Calculated properties

We ran r2SCAN on the (021) β-zinc pyrovanadate surface (space group C2/m, No. 12) (O termination above O) and found that its surface formation energy is 0.50 J/m².